{"formula": "RbAgB2F8", "sg": "Amm2", "xc": "DFT-PBEsol", "remark": "doubtful: the cell and its end members may not have kept one structure", "ΔH_mix relative to RbBF4 (Cmcm) and AgBF4 (Cmcm) [meV per atom]": 22.55}